Simulation summary

formula; space group; system; theory; average magnitude of the local Gd spin moment (atomic spheres, Ho 4f moments excluded) [μ_B]
Gd0.5Ho0.5TaO4; P2/c; random alloy; r2SCAN meta-GGA; 6.87